First-principles data

Crystal  Symmetry  System  Theory  Remark  Result
amorphous phase of InGaZnO4 (270 K/ps quench)  -  O atom (bonded to 4 In; 3.43 Å from the defect) at interstitial H (charge -1; as H on metal; nearest metals In at 1.8 Å, In at 1.9 Å, In at 2.6 Å, Zn at 3.2 Å and In at 3.6 Å)  r2SCAN  not checked against measurements; a learned potential made the glass; usually not the lowest form at this charge; without the cell's charged background, about 0.2 eV higher per unit of positive charge; with the core hole its sign may differ  initial-state oxygen 1s core-electron binding energy minus its mean value in the film without defects 0.02 eV; O 1s binding energy shift in the initial-state approximation, relative to the same atom without the defect 0.00 eV
cerium-doped Hf0.25Zr0.75O2, monoclinic P21/c polymorph, 3.12% cation-site doping  -  stress-free, one quasi-random Zr24Hf7CeO64 cell  HSE06 on r2SCAN+rVV10 geometries  not checked against measurements  energy above the polar orthorhombic phase (Pca2_1) -57.4 meV per formula unit
bare Pnma-NiSi(010) (shortest cell edge along b)  -  C atom (in C3H9Si; bonded to 3 H and Si; one of 3 alike) of reacted SiMe3F (split into C3H9Si (on Si) and F (on Si)), coverage 0.89 per nm²  r2SCAN ΔSCF on r2SCAN+rVV10 geometries  not checked against measurements; the thin slab distorts; the surface is metastable, as it has a lower form; other products may be lower  core-level C 1s binding-energy shift (relative to C bonded to 3 H and Si in gaseous SiMe3F, after adding the adsorbate-free surface's work function) -1.79 eV; initial-state part of the C 1s shift (relative to C bonded to 3 H and Si in gaseous SiMe3F, after adding the adsorbate-free surface's work function) 0.33 eV; final-state (screening) part of the C 1s shift (relative to C bonded to 3 H and Si in gaseous SiMe3F, after adding the adsorbate-free surface's work function) -2.12 eV
SiO2 on Si(001) (model 4)  -  O atom (bonded to 3 Si at 1.71 to 1.81 Å; 1.7 Å from the defect's centre; 2.8 Å into the amorphous SiO2 from the interface) at a Si dangling bond (backed by three O) (charge +1; 3.4 Å into the amorphous SiO2 from the interface) in a stack  HSE06  one small model of the interface  ground-state intrinsic atomic orbital (IAO) charge on the oxygen atom -0.86 e
silicon carbide (SiC)  P6_3mc  indium occupying the silicon site at a triple Shockley fault with (5,3) stacking on the (0001) plane, 4H polytype, Zhdanov numbers counted towards the Si face, charge -1, relative to its hexagonal site in the bulk on the polar fault's lower-energy side  PBEsol on rescaled r2SCAN geometries (VASP)  not checked against measurements; uncertain by about 0.01 eV from the potential step across the fault  site energy at 0.9 Å from the fault center toward the anion face (cubic stacking) 0.140 eV; site energy at 1.6 Å from the fault center toward the cation face (hexagonal stacking) 0.059 eV
CH adsorbed on Ir(211)  -  1.09 nm² cell  rev-vdW-DF2  lies above a mixture of thinner and denser layers in rev-vdW-DF2  adlayer formation energy per adsorbate at 13.7/nm², with gaseous CH4 and H2 as reference states 1.15 eV
a single Ru adatom on W(110) with Ag in a quarter of its top layer  -  -  transition-state theory on PBEsol with r2SCAN+rVV10's prefactor  not checked against measurements; the added element's arrangement is assumed  site-to-site jump frequency per path along the easiest direction at 25 °C 5.8e-24 s⁻¹; site-to-site jump frequency per path along the easiest direction at 100 °C 9.3e-17 s⁻¹; site-to-site jump frequency per path along the easiest direction at 250 °C 1.5e-08 s⁻¹; site-to-site jump frequency per path along the easiest direction at 400 °C 0.00055 s⁻¹
gas-phase dissociation SeMe(iPr) → SeMe + iPr  -  -  r2SCAN-D4//ωB97X-D3(BJ)  not checked against measurements  D_0 2.28 eV
amorphous Al2O3 with 7.2 F per nm²  -  MoF6 adsorbed, 1.11 nm² cell  transition-state theory on HSE06-D3(BJ)//r2SCAN+rVV10  not checked against measurements; a lower, reacted state exists; includes a rearrangement of the surface; one patch of a glass that a learned potential made; the slab has a lower form  Arrhenius activation energy of molecular desorption at 250 °C 1.91 eV; log10 of the rate constant for non-dissociative desorption in s⁻¹ at 150 °C -4.8; log10 of the rate constant for non-dissociative desorption in s⁻¹ at 250 °C -0.4; log10 of the rate constant for non-dissociative desorption in s⁻¹ at 350 °C 2.5; log10 of the rate constant for non-dissociative desorption in s⁻¹ at 450 °C 4.6
SiHCl2_ad → SiCl2_ad + H_ad on the (010) facet of ScSi terminated by both Sc and Si (axis lengths c < a < b)  -  -  harmonic transition-state theory on optB88-vdW//rev-vdW-DF2  the same calculation in rev-vdW-DF2 missed its lab check on barriers; the path may rise further; only an estimate, as no saddle converged; a reactant or product has no intact minimum; further bonds break past the saddle  log10 of the reverse rate constant in s⁻¹ at 300 °C, per site at unit coverages 6.6
Al-doped antipolar orthorhombic Pbca Hf0.5Zr0.5O2 with 6.25% Al on the cation sites and 1.56% charge-compensating O vacancies on the O sites  -  clamped to the polar phase's (001) plane at -2% biaxial strain, in its own lowest orientation, one quasi-random Hf15Zr15Al2O63 cell  r2SCAN+rVV10  not checked against measurements  shortest lattice parameter of the pseudocubic cell 4.919 Å; intermediate edge length of the pseudocubic cell 5.135 Å; long-axis lattice parameter of the pseudocubic cell 5.220 Å
gaseous AsHPh⁻  -  singlet, anion of: hydrido(phenyl)arsenic  ωB97X-D3(BJ)  -  r(As-H) (center to ligand) 1.533 Å; r(As-C) (center to ligand) 1.927 Å; C-As-H bond angle 94 °
clean ruthenium (0001) surface  -  butanoic acid adsorbed, 1.01 nm² cell  RPBE//r2SCAN+rVV10  not checked against measurements  molecular adsorption energy (negative if bound) -0.06 eV
reaction Mo((CH3)3CN)(N(CH3)2)2* → Mo((CH3)3CN)(N(CH3)2)* + N(CH3)2* on Mo(321)  -  -  harmonic transition-state theory on RPBE//rev-vdW-DF2  -  log10 of the forward rate constant in s⁻¹ at 200 °C 11.1; log10 of the forward rate constant in s⁻¹ at 300 °C 11.4; log10 of the forward rate constant in s⁻¹ at 400 °C 11.7
zinc-blende aluminum arsenide  F-43m  barium replacing aluminum (Ba_Al), with the pure elements as reservoirs  r2SCAN with HSE06 band edges  not converged with the cell's size; not checked against measurements  defect formation energy E^f for a mid-gap Fermi level 1.85 eV; stable charge state q at midgap E_F 0.00 e
amorphous HfO2 with 6.7 OH per nm²  -  PCl3 adsorbed, 1.19 nm² cell  optB88-vdW//r2SCAN+rVV10  not checked against measurements; one patch of a glass that a learned potential made  molecular adsorption energy (negative if bound) -0.87 eV